a-TiO2 (4.1 OH/nm²), reaction [C4H9S]* + Hf(NMe2)4 → NMe2* + [C4H9S]Hf(NMe2)3 (Hf(NMe2)4 = tetrakis(dimethylamido)hafnium) at a full inhibitor layer of butanethiol (bound by BuSH + OH* → C4H9S* + H2O; 2.7 per nm²), 1.46 nm² supercell / rev-vdW-DF2//r²SCAN+rVV10 (remark: not checked against measurements; one patch of a glass that a learned potential made) / reaction energy (from the separated reactants to the separated products) 0.14 eV
gaseous ZnMe(NC4H8), name: methyl(pyrrolidino)zinc / ωB97M-V//ωB97X-D3(BJ) / change in the cation's energy on relaxing from the neutral's geometry -0.38 eV
Ge(111)-F surface, reaction H2(g) + F* → H* + HF(g) (exchange with a surface group; the two bonds swap partners) at a surface Ge atom, 1.25 nm² surface cell / r²SCAN+rVV10 (remark: not checked against measurements) / activation barrier (from the adsorbed state) 1.57 eV / transition-state energy (relative to the separated reactants) 1.53 eV
electron-impact fragmentation of TaOF3 gas into the cation TaOF2⁺ and the atomic anion F⁻ / PBE0-D3(BJ)//ωB97X-D3(BJ) (remark: not checked against measurements) / thermochemical threshold energy at 0 K 12.19 eV
the reaction CCCCC* → CCC* + C2* on Si-terminated NbSi2(10-12) / RPBE//rev-vdW-DF2 (remark: the surface itself rearranges) / activation barrier from the adsorbed reactant 1.04 eV
gas-phase ion-pair formation e⁻ + SiEt3Cl → SiEt2Cl⁻ + C2H5⁺ + e⁻ / B2GP-PLYP-D3(BJ)//ωB97X-D3(BJ) (remark: not checked against measurements) / thermochemical threshold energy at 0 K 10.28 eV
4H-SiC, erbium on the carbon site, 4H polytype, quasi-cubic (k) C site, charge +2, 1 unpaired electron, Er relaxed off the site, no free-carrier scattering, averaged over directions / r²SCAN + T-matrix and Boltzmann transport (remark: this method missed its lab check on dopants that give free carriers; the defect's scattering is probably a little low; leaves out scattering by the defect's spin or reorientation) / threshold defect concentration (lowering the lattice thermal conductivity at 300 K by 10%) 6.9e+17 cm⁻³ / threshold defect concentration (lowering the lattice thermal conductivity at 300 K by 50%) 1.4e+19 cm⁻³
isolated neutral Al–Bi diatomic system, lowest-energy state found, ratio of the interatomic potential to the unscreened nuclear repulsion / scalar-relativistic r²SCAN (remark: not checked against measurements; lacks spin-orbit coupling, which matters here) / screening function (1 Å apart) 0.00880 / screening function (1.1 Å apart) 0.00627 / screening function (1.2 Å apart) 0.00452 / screening function (1.3 Å apart) 0.00327 / screening function (1.4 Å apart) 0.00236 / screening function (1.5 Å apart) 0.00168
pristine (0001) facet of Co, ordered monolayer of the phosphonic acid C4H11O3P (R-PO(OH)2 → RPO3H* + ½ H2, R = butyl) / BEEF-vdW on rev-vdW-DF2 geometries (remark: this kind of calculation missed its lab check) / packing density with the lowest energy per molecule (out of 3.17, 3.81 and 4.76) 4.76 molecules/nm²
LiPd2Tl [I4/mmm], r2SCAN structure / LAK + Boltzmann transport with a constant mean free path (remark: not checked against measurements) / transverse orbital magnetoresistance Δρ/ρ (averaged over three axes, with field times mean free path at 100 T nm) 0.65 % / transverse orbital magnetoresistance Δρ/ρ (averaged over three axes, with field times mean free path at 1000 T nm) 22 % / longitudinal orbital magnetoresistance Δρ/ρ (averaged over three axes, with field times mean free path at 100 T nm) 0.37 % / longitudinal orbital magnetoresistance Δρ/ρ (averaged over three axes, with field times mean free path at 1000 T nm) 10 %
dissociation of adsorbed CH3N into adsorbed CH2N and an adsorbed H atom on Si-terminated PtSi(011) (axes b < a < c) / harmonic transition-state theory on RPBE//rev-vdW-DF2 / log10 of the backward rate constant in s⁻¹ (300 °C, per site at unit coverages) 4.2
reaction Ni(CH3C(CH2)CH3)Cl* → NiCl* + CH3C(CH2)CH3* on Al/Ni-terminated NiAl(110) / r²SCAN+rVV10//rev-vdW-DF2 (remark: this method puts whole depositions too far uphill) / reaction energy (each species adsorbed separately) 0.87 eV
clean (111) surface of copper, reaction SiMe3(NMe2) → C5H14NSi* + H* (by C-H scission; SiMe3(NMe2) = (dimethylamino)trimethylsilane), 0.88 nm² supercell / optB88-vdW//r²SCAN+rVV10 (remark: not checked against measurements) / reaction energy (from the separated reactants to the adsorbed products) -0.17 eV
Si vacancy near the interface of SiO2 on the polar faces of 4H-SiC (model 4), 3.8 Å deep in 4H-SiC from interface 2, SiO2 on the (000-1) C face, 4-fold C-coordinated site / TASK (remark: one site in one model; the same calculation in HSE06 missed its lab check) / effective correlation energy U (charge -2) 0.52 eV / effective correlation energy U (charge -3) 0.51 eV
transition state for the gas-phase protolysis reaction ScCl3 + N2H4 → Sc(NH2NH)Cl2 + HCl, reaction path with 2S+1 = 1 / ωB97X-D3(BJ) / magnitude of the imaginary frequency 77 cm-1 / total Hirshfeld charge on the first reactant's atoms -0.10 e
amorphous SiO2 with a surface OH density of 4.1 nm⁻², band of the Si-O stretch of OH bonded to Si (mixed with the motion of the slab's own bonds; Si-O stretch of O bonded to Hf and Si; one mode per cell) at the reacting site before the step O-H* + (O)2HfCl2* → (O)3HfCl* + HCl (earlier: HfCl4 binds at O-H and loses Cl as HCl, then the grafted group loses Cl as HCl to another O-H), cell area 1.5 nm² / PBEsol (remark: not checked against measurements; one small patch, and a learned potential made the glass; rough, from few k-points) / infrared intensity (per cell, summed over both in-plane directions) 600 km/mol
Hf(MeCp)2Me(OMe) adsorbed on Si(100)-(2×1), with one OH and one H on each dimer, and every OH on the same side of the row, coverage 0.42 per nm², intact / r²SCAN+rVV10 / net Bader charge on the adsorbate 0.04 e / vacuum level shift on adsorption -0.36 eV
incoming H atom adsorbed on Ru(0001) with 10.1 H per nm² already on the surface, surface cell area 1.59 nm² / optB88-vdW//rev-vdW-DF2 (remark: the same calculation in rev-vdW-DF2 missed its lab check on clean surfaces; the search may have missed a lower arrangement of the layer) / formation energy (against H2(g)) -0.48 eV
hydroxylated m-HfO2(-111) slab with 2.3 singly coordinated and 2.3 bridge-bonded OH groups per nm² of surface, surface Hf atom (bonded to 7 O; 1.8 Å below the adsorbate-free surface's top heavy atom) beside intact adsorbed TaCl5, θ = 0.76 nm⁻² / PBEsol ΔSCF on r²SCAN+rVV10 geometries (remark: its lab check passed, but had no case like this; its calibration, in a metal, may not carry over; a bond of the surface opens; less sure for a transition metal in a compound) / core-level Hf 4f7/2 binding energy (from the vacuum level of the adsorbate-free surface, calibrated to one measured line) 21.13 eV
polar orthorhombic Hf0.5Zr0.5O2 whose cation sites are 3.12% Ga and 3.12% Sc, with 1.56% of the O sites vacant to compensate, all stresses relaxed to zero, one SQS model Hf15Zr15GaScO63, homogeneous (not domain-wall) switching with polar and spacer layers swapped / PBEsol (remark: not checked against measurements) / energy of the reversed state relative to the start, with the dopants left in place 19.6 meV per formula unit / spontaneous polarization (half the charge switched along c) 49.0 μC/cm²
isolated Ru atom dissolved interstitially in a-C:H (H atomic fraction 36%), q = -1, average of the lowest-energy sites of the cells / r²SCAN (remark: the glass is a bond-switching model) / Bader charge of Ru 0.49 e / net spin moment 1 μB
alpha-aluminum(III) oxide, O-site P (P(O)), N_defect = 1e20 cm^-3, charge state -1, free-carrier scattering omitted / r²SCAN + T-matrix and Boltzmann transport (remark: this method missed its lab check on dopants that give free carriers; the defect's scattering is probably a little low) / mean phonon-defect scattering rate (2 THz) 1.3 ns⁻¹ / mean phonon-defect scattering rate (3 THz) 8.1 ns⁻¹ / mean phonon-defect scattering rate (4 THz) 39 ns⁻¹ / mean phonon-defect scattering rate (6 THz) 270 ns⁻¹ / mean phonon-defect scattering rate (8 THz) 220 ns⁻¹ / mean phonon-defect scattering rate (12 THz) 220 ns⁻¹
amorphous In-Ga-Zn oxide (In:Ga:Zn = 2:1:1), Zn atom (bonded to 5 O at 1.96 to 2.48 Å), defect-free, quenched sample 1 / HSE06 on r²SCAN geometries (remark: such values missed their lab check; a learned potential made the glass) / quadrupole coupling C_Q of ⁶⁷Zn -11.1 MHz
isolated neutral Ni–Sn diatomic system, lowest-energy state found, ratio of the interatomic potential to the unscreened nuclear repulsion / scalar-relativistic r²SCAN (remark: not checked against measurements) / screening function (0.3 Å apart) 0.130 / screening function (0.35 Å apart) 0.102 / screening function (0.4 Å apart) 0.0813 / screening function (0.45 Å apart) 0.0659 / screening function (0.5 Å apart) 0.0525 / screening function (0.6 Å apart) 0.0333